Simulation summary

1. intermediate in the aqueous cleavage of the Si-O bond of Si(OH)3-OSiH3 (a cluster model of SiO2) by water, 1 further explicit water, in pure water, associative path; at this point: adduct: ωB97M-V/SMD//B3LYP-D4 bond order (Wiberg) of the Si–O linkage to the departing fragment 0.57, IAO atomic charge at the Si centre 1.89 e, net atomic charge of the leaving O from IAO population analysis -1.05 e